| crystal | symmetry | system | functional | surface energy [J/m²] |
|---|---|---|---|---|
| monoclinic OsGe2 (osmium digermanide) | C2/m, monoclinic | (10-1) face | r2SCAN+rVV10 | 1.52 |
| triclinic ScMo6S8 | P-1, triclinic | (100) face | r2SCAN meta-GGA | 0.34 |
| cubic YAuBi | F-43m, cubic | (331) face | r2SCAN+rVV10 | 0.70 |
| tetragonal NaCu2Se2 | I4/mmm, tetragonal | (001) face, another cut | DFT (PBE) | 0.29 |